Computed values

r2SCAN with semicore states gives an O atom (bonded to 1 In and 2 Ga at 1.86 to 2.05 Å) in InGaZnO₄ (amorphous, low density, 4.75 g/cm³) (defect-free, melt-quenched sample 1) (remark: such values missed their lab check; a learned potential made the glass) a ¹⁷O QCC (C_Q) of 5.94 MHz.